DFT results

Formula & Symmetry & Case & Method & Remark & Result \\
\hline
HZO (HfZrO$_{4}$) & Pc, no. 7 & complex formed by an O interstitial and H at an interstitial site, polar orthorhombic phase, alternating Hf and Zr (001) planes, +1 charge state, 3-fold coordinated O site, C1 symmetry & r²SCAN & - & H–O bond length at the defect 0.970 Å; H···O distance from the defect H atom to the nearest acceptor it points toward 2.117 Å; d(O–O) at the defect 1.447 Å; total spin magnetic moment 0 Bohr magnetons \\
alpha-Al2O3 & R-3c & C on Al's site next to interstitial H, charge +2, C1 symmetry & RPBE at r2SCAN's lattice & may depend on the cell's size and k-points & H–O bond length at the defect 1.023 Å; H···O distance from the defect H atom to the nearest acceptor it points toward 1.586 Å; mean C–O distance (defect C to 3 O neighbours) 1.296 Å \\
monoclinic hafnium oxide & P2$_{1}$/c, no. 14 & complex formed by H at an interstitial site and the Hf vacancy, q = -3, point group C1 & r²SCAN & - & H–O bond length at the defect 0.986 Å; H···O distance from the defect H atom to the nearest acceptor it points toward 1.821 Å; total spin magnetic moment 0 Bohr magnetons \\
IGZO (InGaZnO$_{4}$) & P2/m, no. 10 & complex formed by H at an interstitial site and the Zn vacancy, row-ordered Ga/Zn, charge state -1, Cs symmetry & RPBE at r2SCAN's lattice & - & H–O bond length at the defect 0.986 Å; H···O distance from the defect H atom to the nearest acceptor it points toward 2.237 Å \\